Calculated properties

BeCd2HgTe4 [Pm, monoclinic] by revPBE (remark: doubtful: the cell isn't fully relaxed) => E_f -0.3 eV/atom
ordered Mg0.2Zn0.8O [I-4m2, tetragonal] by WC (remark: doubtful: it includes the strain energy of another functional's geometry) => E_f -1.9 eV/atom
WTaSeTe3 [P3m1, trigonal] by rev-vdW-DF2 => E_f -0.3 eV/atom
MoTaSe4 [P-6m2, hexagonal] by vdW-DF-cx => E_f -0.8 eV/atom
In2AlP3 [P3m1] by PBE (remark: doubtful: it includes the strain energy of another functional's geometry) => E_f -0.4 eV/atom
Re2Cr [P-3m1, trigonal] by r2SCAN (remark: doubtful: it includes the strain energy of another functional's geometry) => E_f 0.3 eV/atom
CoZnAl [F-43m] by MACE-MPA-0 (machine-learned potential) => E_f 0.0 eV/atom
Ta2Mo3CN4 [P3m1, trigonal] by PBE => E_f -0.6 eV/atom
In2AuSb3 [P-3m1] by PET-MAD-S 1.6 (machine-learned potential) => E_f 0.0 eV/atom
LiPdIn2 [Fm-3m, cubic] by PBEsol => E_f -0.5 eV/atom
WRe3 [P4/mmm] by PBEsol => E_f 0.2 eV/atom
ordered GdGa1.5Al3.5 [P6_322, hexagonal] by PBE+U => E_f -0.3 eV/atom
YLuAl2O6 [I-42m, tetragonal] by r2SCAN => E_f -3.6 eV/atom
Sr3MnRuO6 [R-3c] by PBE+U => E_f -2.5 eV/atom
TiWNi2Si4 [P2/m, monoclinic] by PET-OMat-S (machine-learned potential) => E_f -0.3 eV/atom
Ni7Au6Ge2 [Fd-3m, cubic] by PBE => E_f 0.0 eV/atom
Hf2W2C3 [R-3m, rhombohedral] by PET-OMat-S (machine-learned potential) => E_f -0.2 eV/atom
FeCoPtNi [Pmmm, orthorhombic] by PBE => E_f -0.1 eV/atom
ordered PbS0.5Se0.5 [P3m1, trigonal] by PET-OMat-S (machine-learned potential) => E_f -0.5 eV/atom
Ta4HfC5 [C2/m, monoclinic] by PBEsol => E_f -0.8 eV/atom
ordered Sc0.75In0.25N [P2_1/m, monoclinic] by LDA (remark: doubtful: it includes the strain energy of another functional's geometry) => E_f -1.7 eV/atom
ordered ZnS0.5Se0.5 [Ima2, orthorhombic] by PBEsol+D3(BJ) => E_f -0.6 eV/atom
HfMoS4 [P2/m, monoclinic] by PBE+D3(BJ) => E_f -1.1 eV/atom
ordered Mg0.5Zn0.5Se [R3m, rhombohedral] by PBE => E_f -1.0 eV/atom